1. monoclinic SrMn2PtTe6 (space group C2/m): DFT-r2SCAN density ρ 6.38 g/cm^3, decomposition energy ΔEd (compound minus competing phases) 211 meV per atom, atomization energy per atom 3.32 eV atom⁻¹, electronic DOS g(EF) 0.38 per eV per atom
2. SrCdPb (space group P63mc): DFT-r2SCAN density ρ 7.40 g/cm^3, atomization energy per atom 2.46 eV atom⁻¹, electronic DOS g(EF) 0.06 per eV per atom
3. tetragonal CoIrO3 (space group P-421m): r2SCAN+U density ρ 8.91 g/cm^3, decomposition energy ΔEd (compound minus competing phases) 160 meV per atom, electronic DOS g(EF) 0.30 per eV per atom
4. monoclinic Zr4AlSb5 (space group P21): r2SCAN+rVV10 density ρ 7.19 g/cm^3, atomization energy per atom 4.81 eV atom⁻¹, electronic DOS g(EF) 0.497 per eV per atom